1. beta-platinum dioxide, temperature: 600: a constant relaxation time in r²SCAN S (undoped, T = 600 K) 44 μV/K
2. kesterite-type ZnCu2SiTe4, temperature: 600: a constant relaxation time in r²SCAN with spin-orbit coupling S (undoped, T = 600 K) -88 μV/K
3. lead telluride [P63/mmc], temperature: 600, bands: hse06: Boltzmann transport at a constant relaxation time (r²SCAN's bands fitted to HSE06's, with spin-orbit coupling) S (undoped, T = 600 K) -78 μV/K